DFT results

Formula & System & Theory & Remark & Initial-state zinc 1s core-electron binding energy minus its mean value in the film without defects [eV] & Defect-induced initial-state shift in the Zn 1s binding energy of the same atom [eV] \\
\hline
amorphous InGaZnO4 of low density (4.75 g/cm³) & Zn atom (bonded to 4 O; 3.27 Å from the defect) at an O vacancy with one H 4.3 Å away (charge +1; as H on metal; the missing O was bonded to 2 In and 1 Ga; the metals nearest to the vacant site are Ga at 1.9 Å, In at 2.4 Å, In at 2.9 Å, Zn at 3.3 Å and Zn at 4.0 Å) & r²SCAN & not checked against measurements; a learned potential made the glass; without the cell's charged background, about 0.2 eV higher per unit of positive charge; with the core hole its sign may differ & 0.64 & 0.14 \\